Simulation summary

LDA gives SnVS4 in R3m (on the lattice of SnMoS4) a magnetic moment of 0.05 μB per atom.
PBEsol predicts that Co3GeAl2 in P4/mmm has a magnetic moment of 0.21 μB per atom.
TPSS predicts that TiAs in P6̄m2 (-3% (0001) biaxial strain, out-of-plane dimension fixed) has a magnetic moment of 0.37 μB per atom.
N12-SX gives CoSnF₆ in R3̄ a magnetic moment of 0.38 μB per atom.
optB86b-vdW predicts that MnRu₄Ga₃ in R3̄m (remark: not the ground state) has a magnetic moment of 0.29 μB per atom.
PBEsol+SOC gives GdGa3O6 in R3 (-2.4% uniaxial strain along [0001]) a magnetic moment of 0.70 μB per atom.
PBEsol gives Fe3PtB2 in Fmm2 a magnetic moment of 1.05 μB per atom.
HSE06 gives HfMnAu4 in C2/m (+1.5% shear strain between [010] and [100]) a magnetic moment of 0.77 μB per atom.